Crystal; Symmetry; Theory; G-modulus [GPa]; Young modulus [GPa]; Poisson's ratio ν; Calculated density [g/cm3]; Modulus of hydrostatic compression [GPa]; Universal anisotropy index (5G_V/GR + KV/KR − 6)
WNi6Al; #123; r2SCAN; 104; 271; 0.31; 10.3; 231; 0.64
Hf2Cr3Co; #12; r2SCAN; 66.3; 167; 0.26; 10.4; 112; 0.64